Computed values

Crystal; Space group; Case; Theory; Lowest optical-branch frequency at the BZ center (negative for an imaginary mode) [cm^-1]
Mo4Al2CN; P-31m; -; PET-OMat-S (machine-learned potential); 64.14
Sn2Ta2S6TeSe; Cm, #8; -; PET-OMAD-S (machine-learned potential); 36.95
Ag2Ca2STeF2; P4mm, #99; -; rev-vdW-DF2; 37.15
AuPtCa2; Amm2, #38; -; r²SCAN; 66.48
Nb2NiAs; P21/m; -; PBEsol; 102.8
Al2WTi2; C2/m, #12; -; HSE06; 148.4
TiCs2I3Cl3; Fmm2, #42; -; SevenNet-l3i5+D3(BJ) (machine-learned potential); 14.80
lithium phosphate; Pnma, #62; biaxial ε_∥ = +3%, (010) plane; PET-OMAD-S (machine-learned potential); 80.06
MgTlO6I; P312; -; SevenNet-0 (machine-learned potential); 97.80
Ga3Ag2Ca; P6/mmm, #191; -; PET-OMAD-S (machine-learned potential); 19.22
Fe2ZrB4; Immm, #71; -; SevenNet-0 (machine-learned potential); 139.0
WVSiC3; P3m1, #156; -; PET-MAD-S 1.6 (machine-learned potential); 109.2